DFT results

SOGGA gives YScO₄ [Cm] (-1% biaxial strain in the (010) plane) a relative permittivity εr (electronic contribution, averaged over directions) of 4.629 and a polarization-averaged long-wavelength refractive index of 2.152. AM05+U gives Sc₂PbTiO₆ [R3] a relative permittivity εr (electronic contribution, averaged over directions) of 5.979, a polarization-averaged long-wavelength refractive index of 2.445 and a refractive index difference ne − no of -0.083. PBEsol predicts that SrPbS2 [P4/mmm] (remark: doubtful) has a relative permittivity εr (electronic contribution, averaged over directions) of 10.81 and a polarization-averaged long-wavelength refractive index of 3.287. r2SCAN predicts that anatase titanium dioxide (+1.5% shear strain between [001] and [100]) has a relative permittivity εr (electronic contribution, averaged over directions) of 6.014 and a polarization-averaged long-wavelength refractive index of 2.452. In experiments on unstrained TiO2 (anatase, I41/amd), the electronic permittivity is 6.25 (single crystal, from square of refractive index) and the refractive index is 2.55 (in air).